First-principles data

The (101) facet of Ni₂Pt₉CuZn₃Al [P4/mmm] was studied in DFT (r2SCAN), where its adsorption energy of whole H2O in r2SCAN equals -0.70 eV.
rubidium tetrafluoroaluminate [P4/mbm] was studied in r²SCAN+rVV10, where its hole self-trapping energy equals 1.60 eV, its depth of the self-trapped hole's level equals 4.34 eV and its hole hopping barrier equals 0.14 eV.